{"formula": "Mg at the Σ11 (113)[1-10] symmetric tilt grain boundary in fcc Al", "case": "substituting on the most compressed Al site, one solute atom per 0.93 nm²", "xc": "r2SCAN meta-GGA", "remark": "this method missed its lab check", "segregation energy ΔE_seg from a bulk Al substitutional site (negative if bound) [eV]": 0.01}